Simulation summary

We ran HSE06+BSE on AlN in P42/mnm (-1.5% uniaxial strain along [110]) and found that its refractive index at 589 nm including excitonic effects is 2.173. Experiment gives unstrained AlN (P63mc) a refractive index of 2.15 (at 413.3 nm).